| Formula | Symmetry | System | Method | Remark | Result |
|---|---|---|---|---|---|
| hexagonal Mg$_2$Rh | #189 | Li$_{\mathrm{Mg}}$ center (12-fold site), substituted fraction x = 1/18 | rVV10 | - | DOS within ~0.4 eV of E$_F$ 0.362 states/eV per atom |
| hexagonal AlC$_6$Nb$_{12}$Si$_5$ | #189 | - | r2SCAN+rVV10 | doubtful: the average over energy may be far from the value at the Fermi level itself, and can even change the other way | DOS within ~0.4 eV of E$_F$ 0.355 states/eV per atom |
| Sr2Cu3InSn4 | P-4m2 | - | SOGGA11 | - | DOS within ~0.4 eV of E$_F$ 0.330 states/eV per atom |
| orthorhombic Pt$_2$SnSr$_5$ | #69 | Zn$_{\mathrm{Pt}}$ center, substituted fraction x = 1/8 | r²SCAN | - | DOS within ~0.4 eV of E$_F$ 0.566 states/eV per atom |
| tetragonal C$_5$Hf$_4$Ti | #87 | Ta$_{\mathrm{Ti}}$ center, substituted fraction x = 1/4 | optPBE-vdW | - | DOS within ~0.4 eV of E$_F$ 0.148 states/eV per atom |
| Ra2CuPoO6 | Fm-3m | neutral O vacancy, 40-atom cell | mBEEF | - | DOS within ~0.4 eV of E$_F$ 0.197 states/eV per atom |
| NbCo4Ag | F-43m | - | HSE | - | DOS within ~0.4 eV of E$_F$ 0.515 states/eV per atom; spin polarisation in the vicinity of the Fermi level -40.06 %; maximum atom-resolved spin moment 1.968 μ_B |
| Ba2Ag4BiAs3 | P-4m2 | neutral Kr interstitial, 30-atom cell | HSEsol | - | DOS within ~0.4 eV of E$_F$ 0.204 states/eV per atom |
| cubic AgAuCaY | #216 | - | SCAN+rVV10 | - | DOS within ~0.4 eV of E$_F$ 0.619 states/eV per atom |
| triclinic Sc$_5$Se$_5$Te | #2 | Br$_{\mathrm{Se}}$ center (site 3 of 3), substituted fraction x = 1/15 | optB88-vdW | - | DOS within ~0.4 eV of E$_F$ 0.535 states/eV per atom |
| hexagonal Fe$_6$Ge$_6$Zr | #191 | Fe$_{\mathrm{Ge}}^{×}$ center (site 2 of 3), cell size N$_{atoms}$ = 39 | optPBE-vdW | not the ground state | DOS within ~0.4 eV of E$_F$ 0.977 states/eV per atom; spin polarisation in the vicinity of the Fermi level -35.79 %; total spin magnetic moment of the cell 27.23 μ_B; maximum atom-resolved spin moment 2.700 μ_B |
| tetragonal In$_3$Sc$_{12}$Zn | #123 | Pb$_{\mathrm{In}}$ center (site 2 of 2), substituted fraction x = 1/6 | r²SCAN | - | DOS within ~0.4 eV of E$_F$ 1.399 states/eV per atom |